Calculated properties

We ran HSE06+SOC on monoclinic Cu$_2$SSeTeZr (C2/m) and found that its n$_i$ at 300 K is 2.3e+13 cm⁻³.